clean m-HfO2(001), surface Hf atom (bonded to 5 O, and to F of the adsorbate; 1.4 Å below the adsorbate-free surface's top heavy atom) beside intact adsorbed CHF3, surface coverage 0.95 nm⁻²; r2SCAN ΔSCF on r2SCAN+rVV10 geometries (remark: its lab check passed, but had no case like this; the surface is metastable, as it has a lower form; a bond of the surface opens; less sure for a transition metal in a compound); binding energy offset of the hafnium 4f7/2 photoemission peak from the substrate's own peak: 0.28 eV; initial-state contribution to the substrate-referenced hafnium 4f7/2 binding-energy shift: 0.07 eV; ΔBE_final(Hf 4f7/2) vs. substrate peak: 0.21 eV
F-covered SiO2(0001) (α-quartz, 9.7 F/nm²), etch step (*O)SiF3 + ClF3(g) → *OClF2 + SiF4(g) (ClF3 breaking the last Si-O back bond; once the site has reacted with 1 HF), 1.44 nm² surface cell; r2SCAN+rVV10; product O-Cl bond length (new bond): 1.82 angstrom
bare anatase TiO2(101), ordered monolayer of C6H6O (R-OH → RO* + H*, R = phenyl, H* on a surface anion), 5.17 molecules per nm², 2 per cell; r2SCAN+rVV10 on rev-vdW-DF2 geometries (remark: this kind of calculation missed its lab check; such changes were mostly too negative); work function change upon coating (vacuum level shift, no band bending): -1.57 eV
the reaction N2H4* → NH2NH* + H* on Ru(10-15) precovered with 1.2 dmpd per nm², 1.69 nm² cell, dmpd: 2,4-dimethylpentadienyl; optB88-vdW//rev-vdW-DF2 (remark: not checked against measurements); reaction energy for separately adsorbed reactants and products: -0.58 eV
amorphous ternary oxide containing gallium and zinc in a mole ratio of 1 to 1, O atom (bonded to 2 Ga and 2 Zn; to 1 Ga and 2 Zn without the defect; 2.84 Å from the defect) at an O vacancy holding one H (charge +1; as H on metal; the missing O was bonded to 3 Ga; nearest metals Ga at 1.9 Å, Ga at 2.4 Å, Ga at 2.8 Å, Zn at 2.9 Å and Zn at 3.4 Å); DFT-r2SCAN (remark: not checked against measurements; a learned potential made the glass; without the cell's charged background, about 0.2 eV higher per unit of positive charge; with the core hole its sign may differ); initial-state O 1s binding energy relative to the average for oxygen in the defect-free film: -0.19 eV; initial-state ΔBE(O 1s) vs. the same atom without the defect: 0.12 eV
free-standing α-Al2O3 in the corundum structure (R-3c, (0001) slab, thickness = 7 cation layers), hkl in the 4.8 × 4.8 × 13.0 Å setting, 2×2 supercell, unpassivated, 1 Sc-substituted Al sites per 78 Å² cell, dopants in the centre of the film; one-shot HSE06 on r2SCAN+rVV10 orbitals and geometries (remark: not checked against measurements; the k-mesh can miss a band edge); ionisation energy I measured to the upper of the slab's two vacuum levels: 7.51 eV; lower of the two faces' vacuum levels minus the valence band edge energy: 7.36 eV; electron affinity of the surface with the higher vacuum level: 1.33 eV; χ (surface with lower E_vac): 1.18 eV; theoretical bandgap energy (counting any surface states): 6.18 eV
2×1-reconstructed (100) face of silicon with one hydrogen atom chemisorbed on every dimer atom, band of the Hf-O stretch of O bonded to C and Hf (one mode per cell) at the reacting site after the step Si-H* + Hf(MeCp)2Me(OMe) → Si-Hf(MeCp)2(OMe)* + CH4, cell area 1.2 nm²; r2SCAN+rVV10 (remark: the product may have lower forms); vibrational frequency in the harmonic approximation: 484 cm^-1; harmonic wavenumber after deuteration (H → D): 459 cm^-1
tetragonal SrTiO3 in I4/mcm, Pt on Ti's site, charge +1, spin 1/2, about C1 symmetry, nucleus: Sr with 12 O at 2.64 to 2.86 Å, 3.38 Å from the atom with the most spin; DFT-HSE06 (remark: some of the distortion may be the host's own; the isotropic part lacks core polarization); isotropic HFC of ⁸⁷Sr: -0.86 MHz; ⁸⁷Sr anisotropic hyperfine coupling b (A∥ = a + 2b): -0.38 MHz